Calculations on Ag11CuSn4 in Pmm2, #25 (+1.2% biaxial strain in the (001) plane) with DFT (PBE) yield a unit-cell parameter a of 4.852 Å, a lattice constant b of 6.133 Å, a unit cell dimension c of 10.34 Å, a theoretical density of 9.305 g/cm3, an avg. NN distance rNN of 2.952 Å and a minimum distance from Sn to its nearest neighbors of 2.931 Å.
Calculations on PdNi3Ge2Si2 in Pm, #6 (-1% uniaxial strain along [100]) with DFT (PBE) yield a unit-cell parameter a of 5.344 Å, a lattice constant b of 3.461 Å, a unit cell dimension c of 5.919 Å, a theoretical density of 7.340 g/cm3, an avg. NN distance rNN of 2.347 Å and a minimum distance from Ni to its nearest neighbors of 2.312 Å.